Calculated properties

SiO2 (amorphous, 4.1 surface OH per nm²), F atom (bonded to B; accepting 2 H bonds from O) of intact adsorbed BF3, at a coverage of 0.69/nm² by PBEsol ΔSCF on r²SCAN+rVV10 geometries (remark: not checked against measurements; one small patch, and a learned potential made the glass; the surface is metastable, as it has a lower form; at best metastable, as a reacted form is lower) -> F 1s core-level shift with respect to B-bound F in gaseous BF3 -2.42 eV
hydroxylated α-Al2O3(0001) termination with 15.3 μ-OH/nm², F atom (in a molecule with no bond to the surface; bonded to C; one of 6 alike) of intact adsorbed hexafluoroacetylacetone (enol), at a coverage of 0.73/nm² by HSE06 ΔSCF on r²SCAN+rVV10 geometries (remark: not checked against measurements; at best metastable, as a reacted form is lower; less sure, as electrons probably drifted into a level that the hole pulls down) -> F 1s XPS chemical shift from F in the 1.34 Å F–C bond of gas-phase hexafluoroacetylacetone (Hhfac) -1.10 eV
OH-terminated m-HfO2(-111) (terminal OH: 2.3 nm⁻², bridging OH: 2.3 nm⁻²), F atom (bonded to Hf of the surface) of reacted XeF2 (split into Xe (on Hf) and 2 × F (on Hf)), at a coverage of 0.76/nm² by PBEsol ΔSCF on r²SCAN+rVV10 geometries (remark: not checked against measurements; other products may be lower) -> F 1s core-level shift with respect to Xe-bound F in gaseous XeF2 -2.70 eV
(2×2)-O/Ru(0001) (0.25 ML, hcp hollow), F atom (bonded to C; one of 6 alike) of intact adsorbed hexafluorobutadiene, at a coverage of 0.99/nm² by r²SCAN ΔSCF on r²SCAN+rVV10 geometries (remark: not checked against measurements; at best metastable, as a reacted form is lower; a bond of the surface opens) -> F 1s binding energy shift relative to F bonded to C in gas-phase C4F6 (1.31 Å from its heavy neighbor), with the adsorbate-free surface's work function added -4.24 eV, initial-state part of the F 1s shift (relative to F bonded to C in gaseous C4F6, 1.31 Å from its heavy neighbour, after adding the adsorbate-free surface's work function) -1.38 eV, final-state (screening) part of the F 1s shift (relative to F bonded to C in gaseous C4F6, 1.31 Å from its heavy neighbour, after adding the adsorbate-free surface's work function) -2.86 eV
bare amorphous InGaZnO4, F atom (bonded to C; F-C 1.39 Å) of intact adsorbed hexafluorobutadiene, coverage 0.86 per nm² by HSE06 ΔSCF on r²SCAN+rVV10 geometries (remark: not checked against measurements; one small patch, and a learned potential made the glass; a bond of the surface opens) -> F 1s XPS peak shift on the binding-energy scale (zero at F bonded to C in gas-phase C4F6, with its heavy neighbor 1.35 Å away) -2.31 eV
silicon (Si), F–Al defect pair (F_i–Al_Si), charge 0, atom: F with 1 Si at 1.69 Å and 1 Al at 1.79 Å, part of the defect by PBEsol ΔSCF on r²SCAN geometries (remark: such values missed their lab check, which had only other elements; one k-point can split like atoms by about 0.3 eV) -> F 1s core-level binding energy shift relative to interstitial F in charge state +1 -0.59 eV
bare CoSi2(111), ending in a Si-Co-Si trilayer, F atom (bonded to Si of the surface) of reacted CF2 (split into CF (on Co and Si) and F (on Si)), coverage 0.91 per nm² by r²SCAN ΔSCF on r²SCAN+rVV10 geometries (remark: not checked against measurements; other products may be lower) -> ΔE_B(F 1s) relative to C-bonded F in CF2 gas with the surface's pre-adsorption work function added -5.08 eV, initial-state contribution to the F 1s core-level shift relative to F bonded to C in gas-phase CF2, with the work function of the adsorbate-free surface added -2.00 eV, final-state component ΔE_final of the F 1s shift from F bonded to C in CF2 gas, after addition of the work function of the surface without adsorbate -3.08 eV
clean (110) surface of NiAl, F atom (bonded to 2 Al of the surface; one of 2 alike) of reacted F2 (split into 2 × F (on Al)), at a coverage of 1.08/nm² by r²SCAN ΔSCF on r²SCAN+rVV10 geometries (remark: not checked against measurements; other products may be lower) -> change in F 1s binding energy from that of F bonded to F in F2 vapour, after adding the surface's pre-adsorption work function -6.97 eV, initial-state term of ΔE_B(F 1s) relative to F bonded to F in gaseous F2 (adsorbate-free work function φ added to the surface E_B) -2.52 eV, final-state effect on the fluorine 1s core-level shift from fluorine bonded to another F atom in an isolated F2 molecule after vacuum-level alignment with the adsorbate-free surface's work function -4.45 eV
half-monolayer (2×1) phase of O in triply coordinated sites on Mo(110), F atom (bonded to 2 Mo of the surface; F-surface Mo 2.08 to 2.20 Å) of reacted NF3 (split into N (on Mo) and 3 × F (on Mo)), at a coverage of 0.89/nm² by r²SCAN ΔSCF on r²SCAN+rVV10 geometries (remark: not checked against measurements; other products may be lower) -> ΔE_B(F 1s) relative to N-bonded F in NF3 gas with the surface's pre-adsorption work function added -6.25 eV, initial-state contribution to the F 1s core-level shift relative to F bonded to N in gas-phase NF3, with the work function of the adsorbate-free surface added -2.61 eV, final-state component ΔE_final of the F 1s shift from F bonded to N in NF3 gas, after addition of the work function of the surface without adsorbate -3.64 eV
bare W(110), F atom (bonded to 3 W of the surface; one of 2 alike) of reacted ClF3 (split into Cl (on W) and 3 × F (on W)), coverage 0.88 per nm² by r²SCAN ΔSCF on r²SCAN+rVV10 geometries (remark: not checked against measurements; other products may be lower) -> F 1s binding energy plus the adsorbate-free surface's work function, minus the mean 1s binding energy of the inequivalent F atoms bonded to Cl in gaseous ClF3 -3.45 eV, initial-state part of the F 1s shift (relative to F bonded to Cl in gaseous ClF3, the mean over its unlike such atoms, after adding the adsorbate-free surface's work function) -0.18 eV, final-state (screening) part of the F 1s shift (relative to F bonded to Cl in gaseous ClF3, the mean over its unlike such atoms, after adding the adsorbate-free surface's work function) -3.27 eV
β-Si3N4(0001) surface with 6.0 NH2 and 6.0 NH groups per nm², F atom (in a molecule with no bond to the surface; bonded to H; accepting an H bond from N, donating an H bond to N) of intact adsorbed HF, at a coverage of 0.67/nm² by HSE06 ΔSCF on r²SCAN+rVV10 geometries (remark: not checked against measurements) -> F 1s core-level shift with respect to H-bound F in gaseous HF -5.45 eV